Simulation summary

## HZO (HfZrO₄) (Pc), complex of a silicon atom occupying a hafnium lattice site and a silicon atom occupying a hafnium lattice site, polar orthorhombic phase, Hf and Zr in alternate (001) planes, charge +1, spin 1/2, about C1 symmetry, nucleus: O with 1 Si at 1.65 Å and 2 Zr at 2.18 to 2.34 Å, 2.56 Å from the atom with the most spin
HSE06 results
remark: a lower, rearranged state exists
a_iso(¹⁷O): -14.9 MHz
electron–nuclear dipolar coupling constant T for ¹⁷O (A∥ = A_iso + 2T): -9.30 MHz
¹⁷O nuclear quadrupole coupling e²Qq/h: -4.31 MHz
electric field gradient asymmetry parameter: 0.36
spin-up minus spin-down electron count in the atom's Voronoi cell: 0.051 electrons
N_s↑ − N_s↓ in the atom's PAW sphere: 0.002 electrons

## B1 magnesium oxide, complex of a fluorine atom occupying an oxygen lattice site and a titanium atom occupying a magnesium lattice site, charge 0, spin 3/2, about Cs symmetry, nucleus: O with 6 Mg at 2.09 to 2.11 Å, 3.58 Å from the atom with the most spin
PBEsol on HSE06 geometries results
a_iso(¹⁷O): -17.1 MHz
electron–nuclear dipolar coupling constant T for ¹⁷O (A∥ = A_iso + 2T): -1.03 MHz
¹⁷O nuclear quadrupole coupling e²Qq/h: 0.33 MHz
spin-up minus spin-down electron count in the atom's Voronoi cell: 0.029 electrons

## rutile tin dioxide (P4₂/mnm), chromium atom occupying a tin lattice site, charge +2, spin 1, about C2v symmetry, nucleus: O with 1 Cr at 1.67 Å and 2 Sn at 2.24 Å, 1.67 Å from the atom with the most spin
PBEsol on HSE06 geometries results
a_iso(¹⁷O): 2.26 MHz
electron–nuclear dipolar coupling constant T for ¹⁷O (A∥ = A_iso + 2T): 0.59 MHz
¹⁷O nuclear quadrupole coupling e²Qq/h: -1.70 MHz
spin-up minus spin-down electron count in the atom's Voronoi cell: -0.042 electrons

## α-aluminum oxide, complex of a gallium atom occupying an aluminum lattice site and a vacant oxygen site, charge +1, spin 1/2, about C1 symmetry, nucleus: O with 3 Al at 1.84 to 1.97 Å and 1 Ga at 1.90 Å, 1.9 Å from the atom with the most spin
PBEsol on HSE06 geometries results
remark: this charge is never the stable one
a_iso(¹⁷O): -17.9 MHz
electron–nuclear dipolar coupling constant T for ¹⁷O (A∥ = A_iso + 2T): -5.66 MHz
¹⁷O nuclear quadrupole coupling e²Qq/h: 2.83 MHz
spin-up minus spin-down electron count in the atom's Voronoi cell: 0.035 electrons

## monoclinic gallium(III) oxide, complex of an iron atom occupying a gallium lattice site and an indium atom occupying a gallium lattice site, charge 0, spin 5/2, on the Ga site with 6 O at a mean 2.00 Å and the Ga site with 6 O at a mean 2.00 Å, about C1 symmetry, nucleus: O with 1 Ga at 1.82 Å, 1 Fe at 1.94 Å and 1 In at 2.10 Å, 1.94 Å from the atom with the most spin
PBEsol on HSE06 geometries results
a_iso(¹⁷O): -14.2 MHz
electron–nuclear dipolar coupling constant T for ¹⁷O (A∥ = A_iso + 2T): -1.88 MHz
¹⁷O nuclear quadrupole coupling e²Qq/h: 3.61 MHz
spin-up minus spin-down electron count in the atom's Voronoi cell: 0.182 electrons

## α-quartz silica (P3₂21), complex of a germanium atom occupying a silicon lattice site and a tin atom occupying a silicon lattice site, charge -1, spin 1/2, about C1 symmetry, nucleus: O with 1 Si at 1.58 Å and 1 Sn at 1.98 Å, 1.98 Å from the atom with the most spin
r2SCAN on HSE06 geometries results
remark: a lower, rearranged state exists; in a test radical the isotropic part was over 25% off the all-electron value
a_iso(¹⁷O): -40.5 MHz
electron–nuclear dipolar coupling constant T for ¹⁷O (A∥ = A_iso + 2T): -2.99 MHz

## zincite (zinc oxide), complex of a magnesium atom occupying a zinc lattice site and a tin atom occupying a zinc lattice site, charge +1, spin 1/2, about Cs symmetry, nucleus: O with 1 Mg at 1.96 Å and 3 Zn at 1.97 to 2.02 Å, 3.18 Å from the atom with the most spin
r2SCAN on HSE06 geometries results
remark: probably depends on the cell's size; in a test radical the isotropic part was over 25% off the all-electron value
a_iso(¹⁷O): -21.7 MHz
electron–nuclear dipolar coupling constant T for ¹⁷O (A∥ = A_iso + 2T): -1.10 MHz

## monoclinic HfO2 (P21/c), Si on Hf's site next to Ti on Hf's site, charge +1, spin 1/2, about C1 symmetry, nucleus: O with 1 Si at 1.77 Å and 2 Hf at 2.35 to 2.50 Å, with the most spin
r2SCAN on HSE06 geometries results
remark: a lower, rearranged state exists; in a test radical the isotropic part was over 25% off the all-electron value
a_iso(¹⁷O): -81.6 MHz
electron–nuclear dipolar coupling constant T for ¹⁷O (A∥ = A_iso + 2T): -74.6 MHz

## m-zirconium dioxide, complex of a nitrogen atom occupying an oxygen lattice site and a silicon atom occupying a zirconium lattice site, charge +2, spin 1/2, on the O site with 3 Zr at a mean 2.09 Å, about C1 symmetry, nucleus: O with 3 Zr at 2.05 to 2.15 Å, 2.69 Å from the atom with the most spin
r2SCAN on HSE06 geometries results
remark: in a test radical the isotropic part was over 25% off the all-electron value
a_iso(¹⁷O): -3.71 MHz
electron–nuclear dipolar coupling constant T for ¹⁷O (A∥ = A_iso + 2T): -2.22 MHz

## cubic yttria (Ia-3), complex of a germanium atom occupying an yttrium lattice site and an oxygen interstitial, charge 0, spin 1/2, on the Y site with 6 O at a mean 2.28 Å, about C1 symmetry, nucleus: O with 3 Y at 2.17 to 2.44 Å and 1 O at 2.19 Å, part of the defect and with the most spin
r2SCAN on HSE06 geometries results
remark: this charge is never the stable one; in a test radical the isotropic part was over 25% off the all-electron value
a_iso(¹⁷O): -91.0 MHz
electron–nuclear dipolar coupling constant T for ¹⁷O (A∥ = A_iso + 2T): -114 MHz

## bixbyite In2O3 (Ia-3), Rh on In's site, charge +2, spin 1, on the In site with 6 O at a mean 2.18 Å, about Ci symmetry, nucleus: O with 4 In at 2.10 to 2.29 Å, 3.99 Å from the atom with the most spin, mean of 2 alike
DD-PBE0 on HSE06 geometries results
a_iso(¹⁷O): -2.68 MHz
electron–nuclear dipolar coupling constant T for ¹⁷O (A∥ = A_iso + 2T): -1.56 MHz
¹⁷O nuclear quadrupole coupling e²Qq/h: -1.60 MHz
spin-up minus spin-down electron count in the atom's Voronoi cell: 0.030 electrons

## HfSiO4 (I41/amd), B on Si's site next to interstitial H, charge -1, spin 1/2, about C1 symmetry, nucleus: O with 1 Si at 1.65 Å and 2 Hf at 2.10 to 2.12 Å, 2.61 Å from the atom with the most spin
DD-PBE0 on HSE06 geometries results
remark: this charge is never the stable one
a_iso(¹⁷O): -66.0 MHz
electron–nuclear dipolar coupling constant T for ¹⁷O (A∥ = A_iso + 2T): -8.21 MHz
¹⁷O nuclear quadrupole coupling e²Qq/h: -2.42 MHz
spin-up minus spin-down electron count in the atom's Voronoi cell: 0.061 electrons